First-principles data

Formula  Space group  Functional  Shear modulus μ [GPa]  Young's modulus (Y) [GPa]
Pr4Cu3Bi8  P-42m  DFT (r2SCAN)  30  76